Simulation summary

Task: estimate the r2SCAN+rVV10 result for orthorhombic HgCuSCl in Pmma.
Answer: magnetic moment 0.00 μ_B/atom

Q: What does r²SCAN give for hexagonal AlB$_{2}$ in P6/mmm?
A: The magnetic moment is 0.00 μ_B/atom.

Task: estimate the HSE06 result for Li3Al2Ta3O12 in R3.
Answer: theoretical band-gap energy 5.48 eV

Q: What does PBEsol give for ScZr3Ni2 in Fmm2 (wavelength: 633, thickness: 10)?
A: The volume-normalized absorption cross-section of a small spherical particle in water, averaged over λ = 400–700 nm is 14.6 μm² per μm³, the volume-normalized absorption cross-section of a small spherical particle in water, averaged over λ = 700–1350 nm is 3.6 μm² per μm³ and the avg. imaginary dielectric constant from band-to-band transitions (800–2500 nm) is 63.7.

Q: What does PBEsol give for Li2PdSn2 in P-3m1?
A: The average volume per atom is 19.1 Å³ per atom.

Task: estimate the PBEsol, at 300 K with vibrations result for In2NiTb in Cmcm.
Answer: atomic volume at 300 K with phonon contributions (PBEsol) 20.34 Å³ per atom

Q: What does HSE06 give for Na3Li2IO6 in C2/m?
A: The theoretical minimum direct energy gap is 4.39 eV.

Q: What does r²SCAN give for SnSc$_{2}$C MAX phase?
A: The phonon contribution to the resistivity at T = 300 K along the best-conducting axis is 24.74 micro-ohm cm, the electrical resistivity anisotropy ratio (max/min) is 10.06, the ρ$_{ph}$(77 K) from Ziman's formula with r2SCAN is 6.91 micro-ohm cm, the phonon-limited temperature coefficient of resistivity α (r2SCAN, 300 K) is 0.36 % per K, the electron transport lifetime τ$_{tr}$ at 300 K (Drude model, r2SCAN) is 6.3 fs and the plasma energy ħω_p (r2SCAN) is 4.68 eV.

Task: estimate the r²SCAN result for bismuth magnesium titanate in #14.
Answer: magnetic moment 0.00 μ_B/atom

Task: estimate the r²SCAN result for trigonal CuY$_{2}$KO$_{4}$ in P$\bar{3}$m1.
Answer: average volume per atom 15.7 Å³ per atom

Task: estimate the r²SCAN result for Y2FeH6 in Fm-3m.
Answer: average volume per atom 9.2 Å³ per atom

Task: estimate the r2SCAN with spin-orbit coupling result for monoclinic PbCs$_{2}$Se$_{2}$ in Pm.
Answer: fraction of the CBM spin texture along a single axis (r2SCAN) 85 %, r²SCAN spin-splitting energy ΔE at the CBM 76 meV, proportion of spin along one axis at the top of the valence band (r2SCAN meta-GGA) 93 %, r²SCAN spin-splitting energy ΔE at the VBM 11 meV and Rashba coupling strength α$_{R}$ at the bottom of the conduction band in r2SCAN 1.08 eV Å

Q: What does r2SCAN+rVV10 give for AlZr2SiTe2 in P-4m2?
A: The ΔH$_{f}$ is -0.82 eV/atom.

Q: What does r²SCAN give for tetragonal ZnCaF$_{4}$ in I4$_{1}$/a?
A: The D$_{calc}$ is 3.97 g/cc, the energy relative to competing phases is 13 meV per atom and the cohesive energy (E$_{coh}$) is 4.58 eV/atom.

Q: What does r²SCAN give for tetragonal Cd$_{2}$Pt$_{2}$Sr in P4/mmm?
A: The electrical resistivity of a square nanowire 8 nm wide at 300 K (r2SCAN) is 27.6 micro-ohm cm.

Task: estimate the r2SCAN, from the Fermi surface result for Rh2BeSi in Fm-3m.
Answer: mean free-carrier plasma frequency ω$_{pl}$ 5.30 eV

Q: What does PBEsol give for trigonal GaSrGe in P3m1?
A: The logarithmic average phonon frequency ω$_{log}$ is 6.3 meV, the intrinsic London penetration depth is 75 nm, the intrinsic coherence length ξ$_{0}$ is 38 nm, the relative width of the superconducting gap distribution on the Fermi surface is 35 % and the twice the first moment of the Eliashberg function α²F(ω) is 112 meV².

Q: What does r²SCAN give for orthorhombic BaGeN$_{2}$ in Cmce?
A: The ΔH$_{f}$ is -0.69 eV/atom.

Q: What does HSE06 give for trigonal Li$_{2}$WO$_{6}$Te in P3?
A: The theoretical band-gap energy is 3.84 eV.

Q: What does strained cells' stresses (r2SCAN) give for tetragonal GaZn$_{2}$CuS$_{4}$ in I$\bar{4}$ (temperature: 300, bands: hse06, carriers: holes, doping: 19)?
A: The longitudinal (P-wave) modulus fed into AMSET is 132 GPa.

Task: estimate the r²SCAN result for tetragonal MnLiSb in P4/nmm.
Answer: ΔH$_{f}$ -0.50 eV/atom

Task: estimate the r²SCAN result for cubic Rh$_{2}$MnTh in Fm$\bar{3}$m.
Answer: average volume per atom 18.6 Å³ per atom

Q: What does r²SCAN give for rhombohedral InYSe$_{2}$ in R$\bar{3}$m?
A: The average volume per atom is 28.6 Å³ per atom.

Q: What does r2SCAN+rVV10 give for Ba3TiSi2O9 in C2/c?
A: The ΔH$_{f}$ is -3.29 eV/atom.